Simulation summary

adsorbate-free W(110), surface W atom (bonded to 10 W, and to C of the adsorbate; level with the adsorbate-free surface's top heavy atom) beside intact adsorbed CO2, coverage = 0.88/nm2 by r2SCAN on r2SCAN+rVV10 geometries (remark: at best metastable, as a reacted form is lower) => W Bader charge (ground state) 0.26 e, Bader atomic charge q(W) in the core-hole final state, hole charge counted -0.33 e